Computed values

r2SCAN meta-GGA run on rhombohedral Al3 Sc2 Zn1 [No. 166], Nb_Sc, 1 in 8 finished: density of states within about 0.4 eV of the Fermi level = 0.591 states/eV per atom
r2SCAN meta-GGA run on MoCr4Ir [F-43m] finished: density of states within about 0.4 eV of the Fermi level = 0.930 states/eV per atom
r2SCAN meta-GGA run on monoclinic Al11 Cu1 [No. 12] finished: density of states within about 0.4 eV of the Fermi level = 0.362 states/eV per atom
r2SCAN meta-GGA run on cubic Ge2 Ru1 W1 [No. 225], W_Ge^{×}, 32-atom cell finished: density of states within about 0.4 eV of the Fermi level = 0.900 states/eV per atom
DFT (PBEsol) run on orthorhombic Co1 Ga1 Sn1 [No. 46] finished: density of states within about 0.4 eV of the Fermi level = 0.776 states/eV per atom
DFT (PBEsol) run on tetragonal Au3 Pt12 V1 [No. 123], O_i^{×}, 32-atom cell finished: density of states within about 0.4 eV of the Fermi level = 1.040 states/eV per atom
r2SCAN+SOC run on MgIn2P2 [P63/mmc], Sn substituting for P, 1 in 16 finished: density of states within about 0.4 eV of the Fermi level = 0.116 states/eV per atom
DFT-LDA run on Mg2YPd3 [P4/mmm], neutral Y vacancy, 24-atom cell finished: density of states within about 0.4 eV of the Fermi level = 0.413 states/eV per atom
rVV10 run on trigonal Mo1 S8 Ta2 W1 [No. 156], Y_Ta (site 1 of 2), 1 in 6 finished: density of states within about 0.4 eV of the Fermi level = 0.301 states/eV per atom
HSE06+D3(BJ) run on trigonal Pt1 S2 Sn1 Te2 [No. 156] finished: density of states within about 0.4 eV of the Fermi level = 0.203 states/eV per atom, shear modulus (Hill average) = 16.70 GPa, Young's modulus (Hill average) = 44.67 GPa, elastic constant C11 = 102.2 GPa, elastic constant C12 = 62.19 GPa, elastic constant C13 = 36.87 GPa
r2SCAN meta-GGA run on tetragonal Hf1 Ir1 Rh1 Sn1 [No. 119] (remark: doubtful) finished: density of states within about 0.4 eV of the Fermi level = 0.367 states/eV per atom
DFT (PBEsol) run on orthorhombic Au3 Pt5 Ti1 [No. 44] finished: density of states within about 0.4 eV of the Fermi level = 0.584 states/eV per atom, energy of mixing from TiPt8 and TiAu8 in the I4/mmm structure = 12.91 meV/atom
DFT (PBEsol) run on tetragonal As1 Cu3 Pd4 [No. 139], Pd_As^{×}, 32-atom cell finished: density of states within about 0.4 eV of the Fermi level = 0.417 states/eV per atom
HSE06 hybrid DFT run on hexagonal Hf1 In1 Ir1 [No. 189] finished: density of states within about 0.4 eV of the Fermi level = 0.200 states/eV per atom
r2SCAN meta-GGA run on orthorhombic Mg4 Mn1 Ni7 [No. 35], close pair finished: density of states within about 0.4 eV of the Fermi level = 0.784 states/eV per atom, largest spin moment on one atom = 3.499 μB, interaction energy of the pair (negative for attraction) = 0.218 eV
r2SCAN meta-GGA run on Y2Pd5Si2 [P4/mmm], neutral Si vacancy, 36-atom cell finished: density of states within about 0.4 eV of the Fermi level = 0.354 states/eV per atom
HISS run on beta-LaYbS3 finished: density of states within about 0.4 eV of the Fermi level = 0.518 states/eV per atom
MS1 run on tetragonal Hf6 N7 Ti1 [No. 139], Zr_Hf (site 1 of 3), 16.7% Zr finished: density of states within about 0.4 eV of the Fermi level = 0.326 states/eV per atom
r2SCAN+rVV10 run on tetragonal B2 Co9 Si4 [No. 121], Va_Si^{×}, 30-atom cell finished: density of states within about 0.4 eV of the Fermi level = 0.570 states/eV per atom, spin polarisation near the Fermi level = -36.13 %, net spin moment of the cell = 16.29 μB, largest spin moment on one atom = 1.519 μB
HISS run on orthorhombic Ba5 F2 N4 Nb1 [No. 38] finished: density of states within about 0.4 eV of the Fermi level = 0.165 states/eV per atom
DFT (PBEsol) run on rhombohedral F6 Pd1 Zr1 [No. 148], Va_Zr^{×}, 32-atom cell finished: density of states within about 0.4 eV of the Fermi level = 0.897 states/eV per atom
MS2 run on rhombohedral Al4 C5 Zr2 [No. 166], Hg_Al (site 1 of 2), 25% Hg finished: density of states within about 0.4 eV of the Fermi level = 0.192 states/eV per atom
vdW-DF2 run on ZrPt6Zn5 [Cmmm] finished: density of states within about 0.4 eV of the Fermi level = 0.267 states/eV per atom
r2SCAN meta-GGA run on orthorhombic Al6 Co1 Ni4 Rh1 [No. 25], Zn_Ni (site 4 of 4), 1 in 8 finished: density of states within about 0.4 eV of the Fermi level = 0.379 states/eV per atom, spin polarisation near the Fermi level = -5.13 %, net spin moment of the cell = 2.163 μB, largest spin moment on one atom = 1.002 μB